## V3Te4 (space group R-3)
DFT-r2SCAN results
frequency of the lowest Γ-point optical mode (negative values denote imaginary frequencies): -103.1 cm^-1

## ordered CoGa$_{0.8}$Al$_{0.2}$ (space group P4/mmm)
DFT-PBEsol results
frequency of the lowest Γ-point optical mode (negative values denote imaginary frequencies): 84.72 cm^-1

## C$_{3}$H$_{12}$GaN (space group R3m), P = 8 GPa
PET-MAD-S 1.6+D3(BJ) (machine-learned potential) results
frequency of the lowest Γ-point optical mode (negative values denote imaginary frequencies): -268.7 cm^-1

## TaRu$_{2}$P$_{2}$ (space group P$\bar{3}$m1)
SevenNet-l3i5 (machine-learned potential) results
frequency of the lowest Γ-point optical mode (negative values denote imaginary frequencies): 87.81 cm^-1

## CrNi12Sn3 (space group P4/mmm)
SevenNet-l3i5 (machine-learned potential) results
frequency of the lowest Γ-point optical mode (negative values denote imaginary frequencies): 59.43 cm^-1

## Pb$_{4}$CdTe$_{5}$ (space group Immm)
GFN1-xTB (tight binding) results
frequency of the lowest Γ-point optical mode (negative values denote imaginary frequencies): 29.93 cm^-1

## Ag$_{9}$Li (space group Pmmm)
GFN1-xTB (tight binding) results
frequency of the lowest Γ-point optical mode (negative values denote imaginary frequencies): 23.35 cm^-1

## CaIn$_{3}$ (space group Pm$\bar{3}$m)
WC results
frequency of the lowest Γ-point optical mode (negative values denote imaginary frequencies): 74.29 cm^-1